r2SCAN+rVV10 predicts that the Ni3P(110)/BaF2(111) interface, coincidence cell 2 has a minimum distance across the interface d_min of 2.12 Å and an interface dipole (ID) of 1.27 eV.

r2SCAN+rVV10 predicts that the NbB(010)/AuSn4(010) interface has an ideal work of separation of 2.88 J m-2, a minimum distance across the interface d_min of 2.73 Å and a contact potential V_c of -0.360 eV.

r2SCAN predicts that the a-SiO2–MnRu interface (remark: a learned potential made the glass) has a WF_eff of 4.29 eV, a vacuum work function of the separated metal slab of 4.47 eV and an unrelaxed W_ad of 0.867 J m-2.

r2SCAN+rVV10 with HSE06 band edges gives CdZnTe2(100) [zincblende (110)] deposited on Ba2ZnAs2(010) an E_v(CdZnTe2) - E_v(Ba2ZnAs2) of -0.580 eV and an E_c(CdZnTe2) - E_c(Ba2ZnAs2) of -0.167 eV.

r2SCAN+rVV10 gives Fm-3m MgO(100) on P42/mnm MgF2(100) an ideal work of separation of 1.04 J m-2, a minimum distance across the interface d_min of 1.96 Å and an interface dipole (ID) of -0.682 eV.

r2SCAN+rVV10 with HSE06 band edges gives OsP2(010) deposited on Ba3V2O8(0001) an E_v(OsP2) - E_v(Ba3V2O8) of 0.271 eV and an E_c(OsP2) - E_c(Ba3V2O8) of -3.69 eV.

r2SCAN+rVV10 predicts that the IrO2(101)/B6O(10-11) interface (remark: this method failed a lab check: work of separation) has an ideal work of separation of 4.11 J m-2.

r2SCAN predicts that Zr4BN3 (Pm-3m) has a ρ_calc of 6.87 g/cm3, a formation energy with respect to competing phases of 21 meV atom⁻¹, a cohesive energy E_c of 7.08 eV atom⁻¹ and a density of states at the Fermi energy of 0.30 per eV per atom.

r2SCAN+rVV10 with HSE06 band edges gives a TiAl(101) contact on Bi2MgO6(100), coincidence cell 2 (remark: this method failed a lab check: a barrier's change between two metals on one substrate) an electron injection barrier of -0.713 eV and a hole injection barrier of 1.78 eV.

r2SCAN+rVV10 gives the CsAuCl3(001)/Cu3VS4(100) interface a minimum distance across the interface d_min of 2.19 Å.

r2SCAN+rVV10 with HSE06 band edges predicts that Ca4P2O(110) deposited on BaSnO3(110), coincidence cell 2 has an E_v(Ca4P2O) - E_v(BaSnO3) of 3.00 eV and an E_c(Ca4P2O) - E_c(BaSnO3) of 2.46 eV.

r2SCAN+rVV10 predicts that Fm-3m SrO(100) on P63mc BeO(10-10) has an ideal work of separation of 0.766 J m-2, a minimum distance across the interface d_min of 1.63 Å and an interface dipole (ID) of -2.06 eV.

r2SCAN+rVV10 predicts that Cu(111) on MgO(110) (rock salt structure) has a metal–substrate distance of 2.20 Å.

r2SCAN+rVV10 gives the Zr3AlN(010)/ZrRu(110) interface an ideal work of separation of 4.29 J m-2, a minimum distance across the interface d_min of 2.82 Å and a contact potential V_c of -0.338 eV.

r2SCAN+rVV10 gives P63/mmc WS2(0001) on P4mm BaTiO3(100) an ideal work of separation of 0.489 J m-2, a minimum distance across the interface d_min of 2.85 Å and an interface dipole (ID) of -0.321 eV.

r2SCAN+rVV10 with HSE06 band edges gives CdAs2(100) deposited on SiC2N4(111) an E_v(CdAs2) - E_v(SiC2N4) of 2.46 eV and an E_c(CdAs2) - E_c(SiC2N4) of -2.20 eV.